α-quartz SiO2 [P3221], Au on Si's site, charge 0, spin 1/2, about C1 symmetry, nucleus: O with 2 Si at 1.61 to 1.63 Å, 2.46 Å from the atom with the most spin by PBEsol on HSE06 geometries -> isotropic ¹⁷O HFCC -0.28 MHz, anisotropic ¹⁷O hyperfine coupling constant b (A∥ = a + 2b) -7.42 MHz, ¹⁷O quadrupole coupling constant -4.47 MHz, spin density integrated over the atom's Voronoi cell 0.044 electrons
monoclinic HfO2 [P21/c], In on Hf's site, charge +1, spin 1, about C1 symmetry, nucleus: O with 3 Hf at 2.10 to 2.15 Å and 1 O at 2.32 Å, 5.04 Å from the atom with the most spin by DD-PBE0 on HSE06 geometries (remark: a lower, rearranged state exists) -> isotropic ¹⁷O HFCC -23.7 MHz, anisotropic ¹⁷O hyperfine coupling constant b (A∥ = a + 2b) -27.0 MHz, ¹⁷O quadrupole coupling constant -5.17 MHz, spin density integrated over the atom's Voronoi cell 0.332 electrons